Computed values

formula  system  method  shortest bond length from Pd to the ligand's amine N [Å]  longest bond length from Pd to the ligand's amine N [Å]  shortest palladium–water bond length [Å]  Pd–H2O bond length (max) [Å]
[Pd(NH$_{2}$OH)$_{2}$(H$_{2}$O)$_{2}$]²⁺ dissolved in water  square planar, singlet, ligand bound by 2 amine N, protonated at O on N ×2; ligand, in any protonation state: hydroxylamine  B3LYP-D4/C-PCM with no outer waters  2.017  2.026  2.087  2.096